RbKZn2Sb2 in P-3m1 by r²SCAN+rVV10 -> electron density of states mass 0.15 m_e, effective density of conduction states at 300 K 1.5e+18 per cm³, distance to the next conduction band 0.04 eV, hole mass 0.34 m_e, hole density of states mass 0.92 m_e, effective density of valence states at 300 K 2.2e+19 per cm³
Sr14Fe14O39 in P1 by r²SCAN+U -> electron density of states mass 3.5 m_e, effective density of conduction states at 300 K 1.6e+20 per cm³, distance to the next conduction band of its spin 0.15 eV, hole mass 5.2 m_e, hole density of states mass 3.8 m_e, effective density of valence states at 300 K 1.9e+20 per cm³
Cs₃NpS₈Sc₃ in R3̄m by r²SCAN+rVV10 -> electron density of states mass 7.0 m_e, effective density of conduction states at 300 K 4.6e+20 per cm³, distance to the next conduction band of its spin 0.05 eV, hole mass 9.5 m_e, hole density of states mass 8.1 m_e, effective density of valence states at 300 K 5.7e+20 per cm³
C₆F₆Na₄O₁₂Sn₄ in P1̄ by r²SCAN -> electron density of states mass 6.4 m_e, effective density of conduction states at 300 K 4.1e+20 per cm³, distance to the next conduction band 0.09 eV, hole mass 3.0 m_e, hole density of states mass 5.6 m_e, effective density of valence states at 300 K 3.3e+20 per cm³
Rb2KPaSe4 in P2/m by r²SCAN+rVV10 -> electron density of states mass 18 m_e, effective density of conduction states at 300 K 1.9e+21 per cm³, distance to the next conduction band 0.00 eV, hole mass 1.3 m_e, hole density of states mass 1.3 m_e, effective density of valence states at 300 K 3.6e+19 per cm³
As₂₆Ga₂₇N in F4̄3m by r²SCAN -> electron density of states mass 0.048 m_e, effective density of conduction states at 300 K 2.6e+17 per cm³, distance to the next conduction band 1.17 eV, hole mass 0.38 m_e, hole density of states mass 1.3 m_e, effective density of valence states at 300 K 3.6e+19 per cm³
LiS₈Tl₃Zr₃ in R3̄m by r²SCAN -> electron density of states mass 1.5 m_e, effective density of conduction states at 300 K 4.7e+19 per cm³, distance to the next conduction band 0.00 eV, hole mass 0.41 m_e, hole density of states mass 0.57 m_e, effective density of valence states at 300 K 1.1e+19 per cm³
spinel CaCr₂O₄ by r²SCAN+U -> electron density of states mass 2.4 m_e, effective density of conduction states at 300 K 9.4e+19 per cm³, distance to the next conduction band of its spin 0.00 eV, distance to the conduction bottom of the other spin 0.07 eV, hole mass 7.4 m_e, hole density of states mass 8.8 m_e
Na₄ZnP₆O₁₈·6H₂O in P1̄ by r²SCAN -> electron density of states mass 0.53 m_e, effective density of conduction states at 300 K 9.7e+18 per cm³, distance to the next conduction band 2.02 eV, hole mass 33 m_e, hole density of states mass 13 m_e, effective density of valence states at 300 K 1.2e+21 per cm³
ordered Rb₀.₂₅K₀.₇₅TlCl₂ in R3̄m by r²SCAN+rVV10 -> electron density of states mass 0.50 m_e, effective density of conduction states at 300 K 8.9e+18 per cm³, distance to the next conduction band 0.24 eV, hole mass 3.0 m_e, hole density of states mass 3.2 m_e, effective density of valence states at 300 K 1.5e+20 per cm³
AsMg₄P₂Rb in P4/mmm by r²SCAN+rVV10 -> electron density of states mass 0.39 m_e, effective density of conduction states at 300 K 6e+18 per cm³, distance to the next conduction band 1.26 eV, hole mass 1.0 m_e, hole density of states mass 2.7 m_e, effective density of valence states at 300 K 1.1e+20 per cm³
AgAuBaGeSe₄ in C2 by r²SCAN+rVV10 -> electron density of states mass 0.58 m_e, effective density of conduction states at 300 K 1.1e+19 per cm³, distance to the next conduction band 1.53 eV, hole mass 0.42 m_e, hole density of states mass 0.46 m_e, effective density of valence states at 300 K 7.9e+18 per cm³